formula, symmetry, case, method, remark, result
Os on Mo's site in free-standing monolayer 2H-MoS2, -, -, r2SCAN+rVV10, such values missed their lab check, double donor level (2+/+) above Ev -0.02 eV; double donor level (2+/+) below Ec 1.78 eV; absolute (+2/+1) transition level (vacuum level = 0) -6.18 eV; donor level (+/0) above Ev 0.83 eV; donor level (+/0) below Ec 0.94 eV; absolute (+1/0) transition level (vacuum level = 0) -5.33 eV
wurtzite BeO, P63mc, Co at an interstitial site, DFT-HSE06, a lower state may be missing; the guest may have taken a host atom's site; less sure for a partly filled d or f shell; the host's gap may be too narrow; this method missed its lab check, triple donor level (3+/2+) above Ev 1.12 eV; triple donor level (3+/2+) below Ec 8.44 eV; double donor level (2+/+) above Ev 3.43 eV; double donor level (2+/+) below Ec 6.14 eV
α-quartz O2Si, -, "P at the Si position complexed with a vacancy on the O sublattice, spin magnetic moments of 1 and 0 μB in charge states +2 and +1, respectively, metastable in charge state +1", DFT-HSE06, -, double donor level (2+/+) above Ev 1.83 eV; double donor level (2+/+) below Ec 5.99 eV
zinc-blende BP, F-43m, interstitial Ta, DD-RSH-CAM, "a lower state may be missing; spin-orbit coupling matters here, and is left out; less sure for a partly filled d or f shell; this method missed its lab check", donor level (+/0) above Ev 1.14 eV; donor level (+/0) below Ec 0.81 eV; acceptor level (0/-) above Ev 1.54 eV; acceptor level (0/-) below Ec 0.41 eV
Si-site In in free-standing MoSi2N4 single layer, -, -, DFT-HSE06, an unsure charge correction; such values missed their lab check, double acceptor level (-/2-) above Ev 2.86 eV; double acceptor level (-/2-) below Ec -0.58 eV; absolute (-1/-2) transition level (vacuum level = 0) -2.93 eV
diamond cubic Si, Fd-3m, "interstitial C next to interstitial H, in its lowest form at each charge", DD-r2SCAN, -, "donor level (+/0) above Ev 0.49 eV; d(ET − EV)/dp, +1/0 level -10 meV/GPa; pressure derivative of the (+1/0) level depth below the conduction-band minimum -7 meV/GPa"
single N-for-O substitution in a low-density model of amorphous InGaZnO4 at 5.53 g/cm³, -, O site originally coordinated by Ga (1.85 Å) and two Zn (1.87 and 1.97 Å), DFT-r2SCAN, "a learned potential made the glass; not checked against measurements, and a related check on crystals missed; one site in one model; in a larger cell the conduction band may take its electrons", transition level (+/-) above Ev 1.23 eV
3C-CSi, -, Hf at the C position, DD-RSH-CAM, "spin-orbit coupling matters here, and is left out; less sure for a partly filled d or f shell; a charge may not be stable", transition level (4+/3+) above Ev 0.29 eV; transition level (4+/3+) below Ec 2.16 eV; triple donor level (3+/2+) above Ev 0.39 eV; triple donor level (3+/2+) below Ec 2.05 eV; double donor level (2+/+) above Ev 1.67 eV; double donor level (2+/+) below Ec 0.78 eV
tellurantimony (Sb2Te3), -, "B at the Te position, 6c site, 3-fold coordinated by antimony, average site–Sb distance 3.00 Å", DD-RSH-CAM, "an unsure finite-size correction; spin-orbit coupling matters here, and is left out; may be too deep; a charge may not be stable; this method missed its lab check", double acceptor level (-/2-) above Ev 0.05 eV; double acceptor level (-/2-) below Ec 0.23 eV; triple acceptor level (2-/3-) above Ev 0.23 eV; triple acceptor level (2-/3-) below Ec 0.05 eV
N5Ta3, Cmcm, "Hf at the Ta position, 4c site, 6-fold coordinated by nitrogen, average site–N distance 2.08 Å", DFT-HSE06, "spin-orbit coupling matters here, and is left out; less sure for a partly filled d or f shell", transition level (3+/-) above Ev 0.76 eV; transition level (3+/-) below Ec 1.51 eV
tellurobismuthite (Bi2Te3), -, Cu at the Bi position, DD-RSH-CAM + a hydrogenic model with r2SCAN's band mass, "spin-orbit coupling matters here, and is left out; less sure for a partly filled d or f shell; this method missed its lab check", acceptor level (0/-) above Ev 0.00 eV; acceptor level (0/-) below Ec 0.70 eV; double acceptor level (-/2-) above Ev 0.00 eV; double acceptor level (-/2-) below Ec 0.70 eV
ordered Ge0.25Si0.75, P-4m2, "Ba at the Ge position, ordered phase of the alloy", DFT-HSE06, this method missed its lab check, acceptor level (0/-) above Ev 0.54 eV; acceptor level (0/-) below Ec 0.38 eV
alpha-Ga2O3, R-3c, interstitial Mg, r2SCAN with HSE06 band edges + a hydrogenic model with r2SCAN's band mass, a lower state may be missing; the host's gap may be too narrow, double donor level (2+/+) above Ev 4.57 eV; double donor level (2+/+) below Ec 0.07 eV; donor level (+/0) above Ev 4.62 eV; donor level (+/0) below Ec 0.02 eV
θ-Al2O3, C2/m, "F on O's site next to a vacancy of Al, in its lowest form at each charge", DFT-r2SCAN, not checked against measurements, "acceptor level (0/-) above Ev 0.48 eV; d(ET − EV)/dp, 0/-1 level -9 meV/GPa; pressure derivative of the (0/-1) level depth below the conduction-band minimum 54 meV/GPa"
monoclinic HfO2, P21/c, Cr at an interstitial site, r2SCAN with HSE06 band edges, a lower state may be missing; less sure for a partly filled d or f shell; a charge may not be stable; an unsure finite-size correction; the carriers may be the host's own; the host's gap may be too narrow, transition level (5+/4+) above Ev 0.17 eV; transition level (5+/4+) below Ec 5.52 eV
an extra Ru atom in amorphous silicon oxycarbide with 9% C and no H, -, mean over cells' lowest sites, r2SCAN+rVV10 on r2SCAN geometries, not checked against measurements; the glass is a bond-switching model, double donor level (2+/+) above Ev 0.92 eV; donor level (+/0) above Ev 1.72 eV; acceptor level (0/-) above Ev 3.60 eV
C, Fd-3m, Er on a lattice site, r2SCAN with HSE06 band edges, not converged with the cell's size; an unsure finite-size correction; the host's gap may be too narrow; this method missed its lab check; 4f levels left out, double donor level (2+/+) above Ev 0.34 eV; double donor level (2+/+) below Ec 4.96 eV
ordered Hf0.5Zr0.5O2, P21, "C at an interstitial site, ordered phase of the alloy", r2SCAN with HSE06 band edges, a lower state may be missing; an unsure finite-size correction; the host's gap may be too narrow, transition level (4+/2+) above Ev 2.52 eV; transition level (4+/2+) below Ec 3.19 eV
wurtzite GaN, P63mc, "interstitial Co, net spin 3 μB at charge +2 and 2 μB at charge +1", DFT-HSE06, -, double donor level (2+/+) above Ev 1.12 eV; double donor level (2+/+) below Ec 2.09 eV
Nb substituting for Mo in free-standing monolayer 2H-MoSe2, -, -, dielectric-dependent range-separated hybrid r2SCAN, depends on the cell's size; a charge is only barely stable; such values missed their lab check, donor level (+/0) above Ev 0.07 eV; donor level (+/0) below Ec 2.37 eV; absolute (+1/0) transition level (vacuum level = 0) -5.92 eV
O on S's site in free-standing monolayer GeS (puckered), -, -, r2SCAN+rVV10, an unsure charge correction; such values missed their lab check, double acceptor level (-/2-) above Ev 2.31 eV; double acceptor level (-/2-) below Ec -0.33 eV; absolute (-1/-2) transition level (vacuum level = 0) -3.03 eV
ordered PbZr0.5Ti0.5O3, R3m, W at an interstitial site, DFT-HSE06, "a lower state may be missing; spin-orbit coupling matters here, and is left out; less sure for a partly filled d or f shell; an unsure finite-size correction; the host's gap is unsure; this method missed its lab check", transition level (6+/4+) above Ev 2.25 eV; transition level (6+/4+) below Ec 1.68 eV
Cr interstitial within a freestanding 2H-WSe2 monolayer, -, -, r2SCAN+rVV10 + spin-orbit coupling, the same atoms are lower as another defect; such values missed their lab check, acceptor level (0/-) above Ev 1.40 eV; acceptor level (0/-) below Ec 0.01 eV; absolute (0/-1) transition level (vacuum level = 0) -3.69 eV
B-Ta2O5, C2/c, Be on Ta's site, DFT-HSE06, the host's gap is unsure, triple donor level (3+/2+) above Ev 1.04 eV; triple donor level (3+/2+) below Ec 3.72 eV
ordered Sc0.125Al0.875N, Cm, "C at the Al position, atomically ordered alloy, substitution at the 2a Wyckoff site, 4 neighbouring N atoms, average site–N distance 1.91 Å", DD-RSH-CAM, this method missed its lab check, transition level (+/-) above Ev 3.88 eV; transition level (+/-) below Ec 2.13 eV
"interstitial Ni atom in amorphous hydrogenated silicon carbonitride, a-SiCN:H, containing 39 at.% H", -, mean over the most stable site of each cell, PBEsol on r2SCAN geometries, not checked against measurements; the glass is a bond-switching model; this method may prefer other sites, double donor level (2+/+) above Ev 0.07 eV
interstitial Ti inside the layer in free-standing monolayer 1T-HfS2, -, -, r2SCAN+rVV10, a carrier spreads over the cell; the same atoms are lower as another defect; such values missed their lab check, donor level (+/0) above Ev 1.42 eV; donor level (+/0) below Ec 0.21 eV; absolute (+1/0) transition level (vacuum level = 0) -5.29 eV
wurtzite AlN, P63mc, Pt on Al's site, DFT-HSE06, "spin-orbit coupling matters here, and is left out; less sure for a partly filled d or f shell; the host's gap may be too narrow", double acceptor level (-/2-) above Ev 3.59 eV; double acceptor level (-/2-) below Ec 2.01 eV; triple acceptor level (2-/3-) above Ev 4.30 eV; triple acceptor level (2-/3-) below Ec 1.29 eV
complex of Mo_W and a nearby H adatom in unsupported monolayer 2H-WS2, -, -, r2SCAN+rVV10 + spin-orbit coupling, such values missed their lab check, acceptor level (0/-) above Ev 1.62 eV; acceptor level (0/-) below Ec 0.09 eV; absolute (0/-1) transition level (vacuum level = 0) -4.10 eV
Ni interstitial embedded within the layer of free-standing monolayer GaSe, -, -, DFT-HSE06, such values missed their lab check, donor level (+/0) above Ev 1.13 eV; donor level (+/0) below Ec 1.72 eV; absolute (+1/0) transition level (vacuum level = 0) -5.18 eV; acceptor level (0/-) above Ev 2.99 eV; acceptor level (0/-) below Ec -0.14 eV; absolute (0/-1) transition level (vacuum level = 0) -3.32 eV
Ga on Te's site in free-standing monolayer 2H-MoTe2, -, -, DFT-HSE06, such values missed their lab check, donor level (+/0) above Ev -0.05 eV; donor level (+/0) below Ec 1.62 eV; absolute (+1/0) transition level (vacuum level = 0) -5.26 eV; acceptor level (0/-) above Ev 0.71 eV; acceptor level (0/-) below Ec 0.86 eV; absolute (0/-1) transition level (vacuum level = 0) -4.51 eV
N-for-O substitution in amorphous Ga-Zn oxide with 1 Ga to every 1 Zn, -, "O site originally coordinated by Ga (1.83 Å) and three Zn (1.97, 2.07 and 2.31 Å)", DFT-r2SCAN, "a learned potential made the glass; not checked against measurements, and a related check on crystals missed; one site in one model", transition level (+/-) above Ev 0.57 eV